As4 Cu3 H2 K4 O16 (space group P2₁/c); r²SCAN+U; average Bader charge of K 0.88 e; average Bader charge of Cu 1.27 e; average Bader charge of H 0.65 e; average Bader charge of As 2.79 e; average Bader charge of O -1.24 e
Sr2PdSn (space group Amm2); r²SCAN; stiffness matrix element C11 39.2 GPa; stiffness matrix element C12 27.9 GPa; stiffness matrix element C13 33.4 GPa; stiffness matrix element C22 52.9 GPa; stiffness matrix element C23 22.9 GPa; stiffness matrix element C33 60.5 GPa